DFT results

[r2SCAN] Mg2La [P6_3/mmc], Mg-site Pb (PbMg) (site 1 of 2), sublattice concentration 1/24: D(E) averaged from about 0.4 eV below to about 0.4 eV above EF = 0.957 states/eV per atom
[HSE06] PtAu(10-10) surface [P6_3/mmc], 7.3 Å slab (remark: doubtful): D(E) averaged from about 0.4 eV below to about 0.4 eV above EF = 0.626 states/eV per atom
[HSE06] ZrPt6Zn5 [C2/m]: D(E) averaged from about 0.4 eV below to about 0.4 eV above EF = 0.194 states/eV per atom
[OFR2] CoPt3 [Pmmm], Pt-site Zn (ZnPt) (next to 4 Co and 8 Pt), with 16.7% zinc: D(E) averaged from about 0.4 eV below to about 0.4 eV above EF = 0.979 states/eV per atom, DOS spin polarization near EF = -39.34 %, net spin magnetic moment per cell = 4.923 μB, maximum site-projected spin moment = 1.956 μB
[r2SCAN+SOC] Ti3Pd5 [P4/mmm], Cd substituting for Pd (next to 5 Pd and 5 Ti), 10% Cd: D(E) averaged from about 0.4 eV below to about 0.4 eV above EF = 0.717 states/eV per atom
[BEEF-vdW] NiCuTe [F-43m], neutral Ni interstitial, 24-atom cell: D(E) averaged from about 0.4 eV below to about 0.4 eV above EF = 0.528 states/eV per atom
[r2SCAN] MnCo2Ru3 [Amm2]: D(E) averaged from about 0.4 eV below to about 0.4 eV above EF = 1.091 states/eV per atom
[PBEsol] RuPt2CuAl8 [P422], neutral Ru-on-Pt antisite defect (RuPt) (next to 8 Al and 2 Cu), cell size N_atoms = 24: D(E) averaged from about 0.4 eV below to about 0.4 eV above EF = 0.432 states/eV per atom
[HSE06] Ga2AlNAs2 [P3m1]: D(E) averaged from about 0.4 eV below to about 0.4 eV above EF = 0.055 states/eV per atom, arithmetic mean of the Voigt and Reuss shear moduli = 36.74 GPa, Young's modulus E in the Hill approximation = 96.74 GPa, elastic constant C11 = 125.1 GPa, elastic constant C12 = 75.58 GPa, elastic constant C13 = 48.24 GPa
[HSE06] Sr4Pd8Bi3Sb [Fmm2]: D(E) averaged from about 0.4 eV below to about 0.4 eV above EF = 0.359 states/eV per atom
[vdW-DF3-opt1] TiMoSiGe [Pmm2]: D(E) averaged from about 0.4 eV below to about 0.4 eV above EF = 0.661 states/eV per atom
[r2SCAN] ThSiSe [I4/mmm], Si-site Ni (NiSi), sublattice concentration 1/10 (remark: doubtful): D(E) averaged from about 0.4 eV below to about 0.4 eV above EF = 0.265 states/eV per atom
[PBEsol] Sc2Co3Ga [R-3m]: D(E) averaged from about 0.4 eV below to about 0.4 eV above EF = 1.263 states/eV per atom
[vdW-DF] MgLa2Rh4Si3 [P-4m2], neutral Si-site vacancy (VSi) (5-fold site), cell size N_atoms = 30: D(E) averaged from about 0.4 eV below to about 0.4 eV above EF = 0.556 states/eV per atom
[HSE06] Sr2Au4Ga3Al [C222], Au-site Pd (PdAu) (site 3 of 3), sublattice concentration 1/12: D(E) averaged from about 0.4 eV below to about 0.4 eV above EF = 0.391 states/eV per atom
[LDA] CaMoO3 [Pnma], Sb substituting for Ca, 12.5% Sb: D(E) averaged from about 0.4 eV below to about 0.4 eV above EF = 0.515 states/eV per atom
[PBEsol] YZn2Ga2 [I4/mmm], Y-site La (LaY), with 11.1% lanthanum (remark: doubtful: differences from other cells or methods may come from unequal k-meshes, smearings or other settings): D(E) averaged from about 0.4 eV below to about 0.4 eV above EF = 0.270 states/eV per atom
[HSE06] SrNb5O8 [P4/m], neutral O-site vacancy (VO) (site 1 of 2), cell size N_atoms = 28: D(E) averaged from about 0.4 eV below to about 0.4 eV above EF = 0.155 states/eV per atom
[r2SCAN] Ni3Ti-type TiPt3, Ti-site Sn (SnTi) (site 2 of 2), sublattice concentration 1/8 (remark: doubtful: the average over energy may be far from the value at the Fermi level itself, and can even change the other way): D(E) averaged from about 0.4 eV below to about 0.4 eV above EF = 0.463 states/eV per atom
[MVS] Ti2PSb [P6_3/mmc]: D(E) averaged from about 0.4 eV below to about 0.4 eV above EF = 0.430 states/eV per atom
[HSE06+D3(BJ)] TaW2MoSe8 [Cm], Te substituting for Se (site 8 of 8), 3.12% Te: D(E) averaged from about 0.4 eV below to about 0.4 eV above EF = 0.158 states/eV per atom
[PBEsol] InCu3Au4Sn4 [C2/m]: D(E) averaged from about 0.4 eV below to about 0.4 eV above EF = 0.346 states/eV per atom, arithmetic mean of the Voigt and Reuss shear moduli = 23.44 GPa, Young's modulus E in the Hill approximation = 64.89 GPa, Poisson's ratio (Voigt–Reuss–Hill average) = 0.384, longitudinal sound speed in the polycrystalline material = 3.303 km s⁻¹, isotropic aggregate VS = 1.433 km s⁻¹
[r2SCAN+SOC] Sc3Ru2Pt [P-3m1], Ag substituting for Pt, 1 in 6: D(E) averaged from about 0.4 eV below to about 0.4 eV above EF = 0.381 states/eV per atom
[PBEsol] Ta4ZnC2P [P-6m2]: D(E) averaged from about 0.4 eV below to about 0.4 eV above EF = 0.311 states/eV per atom